Simulation summary

| crystal | space group | case | method | remark | result |
|---|---|---|---|---|---|
| Au5Ag6Cu | Immm | (001) surface, 6.0 Å film | vdW-DF2 | doubtful | D(E) averaged from about 0.2 eV below to about 0.2 eV above EF 0.357 states/eV per atom |
| TaMoB | - | (001) film, about 8 Å thick (on the ordered crystal's own axes), with W for the outermost Mo | r²SCAN | - | D(E) averaged from about 0.2 eV below to about 0.2 eV above EF 0.651 states/eV per atom |
| AsLa₂Se | I4₁/amd, tetragonal | (001) face, 9.1 Å thick film | r²SCAN | - | D(E) averaged from about 0.2 eV below to about 0.2 eV above EF 0.420 states/eV per atom |
| Ni4Cu4Zn | I4/mmm | (001) surface, 7.1 Å film | HSE | - | D(E) averaged from about 0.2 eV below to about 0.2 eV above EF 0.328 states/eV per atom |
| Sr6Pt2Au | P-31m | (11-20) surface, 7.4 Å film | GGA-PBEsol | - | D(E) averaged from about 0.2 eV below to about 0.2 eV above EF 0.636 states/eV per atom |
| AgInSrZn₂ | Imm2, orthorhombic | - | r2SCAN+SOC | - | D(E) averaged from about 0.2 eV below to about 0.2 eV above EF 0.490 states/eV per atom |
| Ni₂ScZn | P4/mmm, tetragonal | (110) face, 4.4 Å thick film | DFT-LDA | doubtful | D(E) averaged from about 0.2 eV below to about 0.2 eV above EF 0.539 states/eV per atom |
| Ba₂BiCaO₆ | R3̄, rhombohedral | - | GGA-PBEsol | - | D(E) averaged from about 0.2 eV below to about 0.2 eV above EF 0.868 states/eV per atom |
| In₂IrLa | Cmcm, orthorhombic | - | r2SCAN+SOC | - | D(E) averaged from about 0.2 eV below to about 0.2 eV above EF 0.479 states/eV per atom |
| CaInLaZn | F4̄3m, cubic | (110) face, 5.3 Å thick film | DFT-LDA | - | D(E) averaged from about 0.2 eV below to about 0.2 eV above EF 0.805 states/eV per atom |
| Bi₂CuO₄ | I4/mmm, tetragonal | (100) face, 7.8 Å thick film | DFT-LDA | - | D(E) averaged from about 0.2 eV below to about 0.2 eV above EF 0.461 states/eV per atom |
| SV | P6̄m2, hexagonal | (112̄0) face, 6.2 Å thick film | DFT-LDA | - | D(E) averaged from about 0.2 eV below to about 0.2 eV above EF 0.743 states/eV per atom; spin polarization P close to the Fermi level 13.38 %; largest atomic spin magnetic moment 1.726 Bohr magnetons |
| Ag₈Au₂Zn | C2/m, monoclinic | (110) face, 7.8 Å thick film | r²SCAN | doubtful | D(E) averaged from about 0.2 eV below to about 0.2 eV above EF 0.270 states/eV per atom |
| CaPt₃Sc₂ | P4/mmm, tetragonal | (101) face, 12.4 Å thick film | rev-vdW-DF2 | doubtful | D(E) averaged from about 0.2 eV below to about 0.2 eV above EF 0.618 states/eV per atom |
| FeMn₂ | C2/c, monoclinic | (001) face, 7.8 Å thick film | GGA-PBEsol | - | D(E) averaged from about 0.2 eV below to about 0.2 eV above EF 1.078 states/eV per atom |
| ordered SrMg₀.₅Zn₀.₅ | R3m, rhombohedral | (112̄0) face, 7.1 Å thick film | r²SCAN | - | D(E) averaged from about 0.2 eV below to about 0.2 eV above EF 0.894 states/eV per atom |
| FeGe₂In₃Sc₃ | P6̄2m, hexagonal | (101̄0) face, 12.2 Å thick film | DFT-LDA | - | D(E) averaged from about 0.2 eV below to about 0.2 eV above EF 0.711 states/eV per atom |
| Ni₂Pu₂Sn | P4/mbm, tetragonal | (100) face, 10.5 Å thick film | GGA-PBEsol | not the ground state | D(E) averaged from about 0.2 eV below to about 0.2 eV above EF 3.322 states/eV per atom; spin polarization P close to the Fermi level 85.68 %; largest atomic spin magnetic moment 4.951 Bohr magnetons |
| Mo₄NbW₂ | Fmmm, orthorhombic | (100) face, 7.9 Å thick film | BEEF-vdW | - | D(E) averaged from about 0.2 eV below to about 0.2 eV above EF 0.915 states/eV per atom |
| In₂La₆Sb | - | (101̄0)-oriented film, thickness ≈ 8 Å, indices referred to the ordered cell, Zn substituted for the outermost In | AM05 | - | D(E) averaged from about 0.2 eV below to about 0.2 eV above EF 1.578 states/eV per atom |
| Ag₂CuIn₄ | C2/m, monoclinic | (001) face, 16.2 Å thick film | HSE12s | - | D(E) averaged from about 0.2 eV below to about 0.2 eV above EF 0.386 states/eV per atom |
| Ni2AuGa | Pmma | - | TM | - | D(E) averaged from about 0.2 eV below to about 0.2 eV above EF 0.535 states/eV per atom |
| Pt₂Si₃Ta | - | (010)-oriented film, thickness ≈ 9 Å, indices referred to the ordered cell, Hf substituted for the outermost Ta | DFT-LDA | - | D(E) averaged from about 0.2 eV below to about 0.2 eV above EF 0.575 states/eV per atom |
| Fe₃NiPt₂ | C2/m, monoclinic | (100) face, 6.4 Å thick film | GGA-PBEsol | - | D(E) averaged from about 0.2 eV below to about 0.2 eV above EF 0.846 states/eV per atom; spin polarization P close to the Fermi level -56.66 %; largest atomic spin magnetic moment 2.890 Bohr magnetons |
| Cu₅Mg | C2/m, monoclinic | - | DFT-LDA | - | D(E) averaged from about 0.2 eV below to about 0.2 eV above EF 0.313 states/eV per atom |
| marcasite-type As₂Ni | - | (100) face, 11.8 Å thick film | DFT-LDA | - | D(E) averaged from about 0.2 eV below to about 0.2 eV above EF 0.347 states/eV per atom |
| PTeY₂ | P6₃/mmc, hexagonal | (112̄0) face, 6.1 Å thick film | GGA-PBEsol | - | D(E) averaged from about 0.2 eV below to about 0.2 eV above EF 0.657 states/eV per atom |
| Hf₂N₄Sc₃ | C2/m, monoclinic | (001) face, 13.4 Å thick film | r²SCAN | - | D(E) averaged from about 0.2 eV below to about 0.2 eV above EF 0.448 states/eV per atom |
| Au₃Pd | P6₃/mmc, hexagonal | - | MS0 | - | D(E) averaged from about 0.2 eV below to about 0.2 eV above EF 0.329 states/eV per atom |
| Pd2Te3 | P-3m1 | (10-10) surface, 3.5 Å film | r²SCAN | - | D(E) averaged from about 0.2 eV below to about 0.2 eV above EF 0.251 states/eV per atom |
| Co₂Ge₄La₃ | C2/m, monoclinic | (010) face, 6.2 Å thick film | HSE | - | D(E) averaged from about 0.2 eV below to about 0.2 eV above EF 0.484 states/eV per atom |
| Ca₄Mg₅Sc | P4/mmm, tetragonal | - | GGA-PBEsol | - | D(E) averaged from about 0.2 eV below to about 0.2 eV above EF 0.975 states/eV per atom |